r2SCAN predicts that Rb2KZnF6 (space group I4/m) has an electrons per atom (filled shells, F 2p) of 5.7 and a band centre from the Fermi level (filled shells, F 2p) of -1.79 eV. r2SCAN predicts that Al2 F2 O4 Sn1 (space group #62) has a distance to the next valence band of 0.00 eV. r2SCAN gives C1 La2 Mg1 Mn1 (space group #123) a formation energy of -0.14 eV/atom. r2SCAN predicts that Al1 Cu1 Se1 Te1 (space group #24) has an electrons per atom (filled shells, Cu 3d) of 9.8, a band centre from the valence band top (filled shells, Cu 3d) of -1.77 eV, an electrons per atom (filled shells, Al 3p) of 1.7, an electrons per atom (filled shells, Te 5s) of 1.7, a band centre from the valence band top (filled shells, Te 5s) of -11.71 eV and an electrons per atom (filled shells, Te 5p) of 4.5. HSE06 gives Hg1 K3 Np2 O9 (space group #164) a calculated least direct gap of 2.08 eV. r2SCAN+rVV10 predicts that CH4O2N2 (space group #19) has an elastic constant (C44) of 19.7 GPa, an elastic constant (C55) of 15.8 GPa and an elastic constant (C66) of 8.2 GPa. r2SCAN gives Fe3 Ir1 Si4 (space group #146) a formation energy of -0.36 eV/atom. r2SCAN+rVV10 gives Ba2 Ca1 O1 Sb2 Sr1 (space group #71) a mean Bader basin volume (Ba) of 30.2 Å³, a mean Bader basin volume (Sr) of 18.6 Å³, a mean Bader basin volume (Ca) of 14.6 Å³, a mean Bader basin volume (Sb) of 54.3 Å³ and a mean Bader basin volume (O) of 17.6 Å³. r2SCAN gives Ga2 Mn1 Ni5 (space group #139) a bulk modulus of 177 GPa. r2SCAN+rVV10 predicts that Al1 P1 Si1 Sr2 (space group #11) has a nearest neighbours (Al–P) of 2.28 Å, a nearest neighbours (Al–Si) of 2.49 Å and a nearest neighbours (Sr–P) of 2.94 Å. r2SCAN predicts that ZrNi5P2 (space group Immm) has a mean Bader basin volume (Zr) of 13.5 Å³, a mean Bader basin volume (Ni) of 11.2 Å³ and a mean Bader basin volume (P) of 13.7 Å³. r2SCAN+U+rVV10 predicts that Cl8 Fe2 V1 (space group #12) has a field gradient Vzz (Fe) of -2.76 ×10²¹ V/m², a field gradient's asymmetry (Fe) of 0.04, a field gradient Vzz (V) of 1.61 ×10²¹ V/m², a field gradient's asymmetry (V) of 0.54, a quadrupole coupling size (V) of 2.02 MHz and a highest NQR line (V) of 0.420 MHz. r2SCAN+rVV10 predicts that C10H18CuN6S2 (space group P-1) has an other spins edge below the valence band top of 0.11 eV and an other spins edge above the conduction band bottom of 0.31 eV. r2SCAN gives As2 Cu1 Y1 (space group #129) a field gradient Vzz (Y) of 1.29 ×10²¹ V/m², a field gradient's asymmetry (Y) of 0.00, a field gradient Vzz (Cu) of 0.95 ×10²¹ V/m², a field gradient's asymmetry (Cu) of 0.00, a quadrupole coupling size (Cu) of 5.04 MHz and a highest NQR line (Cu) of 2.52 MHz. r2SCAN gives Ag1 Sb1 (space group #2) a mean Bader charge (Ag) of -0.04 e and a mean Bader charge (Sb) of 0.04 e. r2SCAN+U gives Cr1 Cs2 F6 Tl1 (space group #225) a volume of 19.3 Å³/atom.